| formula | system | theory | remark | result |
|---|---|---|---|---|
| gaseous MoCl3(NMe2) | name: trichloro(dimethylamido)molybdenum | ωB97M-V//ωB97X-D3(BJ) | - | Mo-centred 4d character of the orbital holding the additional electron in the structurally relaxed anion 70 %; Cl-centred 3p character of the orbital holding the additional electron in the structurally relaxed anion 25 %; √⟨r²⟩ of the excess-electron orbital at the anion's equilibrium structure 1.7 angstrom |
| Si | complex formed by a substitutional C impurity and a substitutional S impurity (CSi–SSi), charge 0, atom: C with 3 Si at 1.86 to 1.87 Å, part of the defect | r2SCAN ΔSCF | such values missed their lab check; one k-point can split like atoms by about 0.3 eV | C 1s core-level binding energy shift relative to substitutional C on the Si site in charge state 0 -1.96 eV; initial-state C 1s binding-energy shift with respect to the C_Si defect with charge 0 -1.81 eV; core-hole screening contribution to the C 1s binding-energy shift with respect to substitutional C_Si with charge 0 -0.15 eV |